formula; case; functional; remark; result
single tungsten adatom on the (111) surface of copper with quarter-monolayer iodine coverage; -; RPBE; "not checked against measurements; the adatom is metastable, as it's lower once it enters or rearranges the surface; it may sink or react before it hops; functionals disagree on its spin; the added element's arrangement is assumed"; hopping diffusion barrier in the easiest direction 0.309 eV
hydroxylated α-Al2O3(0001) surface with 15.3 bridging OH groups per nm²; "C atom (in C8H17Cu2N2; bonded to 3 H and C; C-C 1.53 Å; one of 4 alike) of the adsorbed product of the step O-H* + [Cu(iPr-amd)]2 → O-Cu2(iPr-amd)* + HiPr-amd (iPr-amd = N,N'-diisopropylacetamidinato), adsorbed at a surface density of 0.73 × 10¹⁴ per cm²"; PBEsol ΔSCF on r2SCAN+rVV10 geometries; "not checked against measurements; the product may have lower forms"; core-level C 1s binding-energy shift (relative to C bonded to 3 H and C in gaseous [Cu(iPr-amd)]2, C-C 1.53 Å) -0.68 eV
single Zn impurity on a subsurface Ni site 3.4 Å deep in ferromagnetic Ni(100); -; rev-vdW-DF2; -; "height of Zn above the clean surface's top atoms -3.42 Å; displacement of Zn from the lattice site 0.02 Å; distance from Zn to the nearest Ni 2.48 Å; Bader charge of Zn 0.28 e; change in the slab's magnetic moment -1.6 μB; largest displacement of a host atom 0.05 Å"
the aqueous cleavage of the Al-N bond of AlF2(H2O)-NHAl(OH)2(H2O) (a cluster model of AlN) by F⁻; 3 further explicit waters, etchant at 1 mol/L, a path on which the metal first binds the new group; ωB97M-V/SMD//B3LYP-D4; "this method missed its lab check; the metal has fewer neighbors than in many solids, so may react far more easily than its film; the metal may hold too few waters; ωB97M-V's barriers on metals are below measured ones; forms with a further bridge, which can be much lower, were left out"; "gas-phase electronic part of the Gibbs energy barrier at 25 °C 7.8 kJ/mol; continuum solvation part of the Gibbs energy barrier at 25 °C 53.0 kJ/mol; zero-point part of the Gibbs energy barrier at 25 °C -7.9 kJ/mol; thermal enthalpy part of the Gibbs energy barrier at 25 °C 1.2 kJ/mol; entropic (-TΔS) part of the Gibbs energy barrier at 25 °C -4.4 kJ/mol"
bare, unpassivated (001) surface of the C54 polymorph of TiSi2; "surface Si atom (bonded to Si and 2 Ti, and to O and C of the adsorbate; 0.2 Å below the adsorbate-free surface's top heavy atom) beside reacted Mo(CO)6 (split into C6MoO5 (on Si and Ti) and O (on Si and Ti)), adsorbed at a surface density of 0.64 × 10¹⁴ per cm²"; r2SCAN+rVV10; "the thin slab distorts; the surface is metastable, as it has a lower form; other products may be lower"; "bond length Si-Si 2.43 Å; shortest bond length Si-Ti 2.46 Å; longest bond length Si-Ti 2.69 Å; bond length Si-O (to the adsorbate) 1.76 Å; bond length Si-C (to the adsorbate) 1.82 Å"
Al(CH3)3/Ni2Al3(10-11) (Al-terminated); -; optB88-vdW//rev-vdW-DF2; "the same calculation in rev-vdW-DF2 missed its lab check; some starts fell apart, so it may be short-lived"; "adsorption energy (negative if bound) -1.18 eV; formation energy (against Al(s), CH4(g) and H2(g)) 0.65 eV"
amorphous Ga-Zn oxide (Ga:Zn = 2:1); "O atom (bonded to 2 Ga and 1 Zn; 3.24 Å from the defect) at an O vacancy (charge 0; the missing O was bonded to 2 Ga and 2 Zn; nearest metals Zn at 1.6 Å, Zn at 1.6 Å, Ga at 1.9 Å, Ga at 2.5 Å and Ga at 3.5 Å)"; DFT-r2SCAN; "not checked against measurements; a learned potential made the glass; with the core hole its sign may differ"; "initial-state O 1s binding-energy shift (relative to its element's mean in the defect-free film) -0.37 eV; initial-state O 1s binding-energy shift (relative to the same atom without the defect) 0.13 eV"
elementary step SiCl4* → SiCl3* + Cl* on the Si termination of NbSi2(10-12) at 5.2 nm⁻² I precoverage; slab cell with a surface area of 1.53 nm²; rev-vdW-DF2; "this method missed its lab check on clean surfaces' barriers; the surface itself rearranges"; "activation barrier from the adsorbed reactant 1.21 eV; energy of the transition state relative to the gas-phase reactant 0.75 eV; energy of the transition state less that on the clean surface, both relative to the gas 0.71 eV"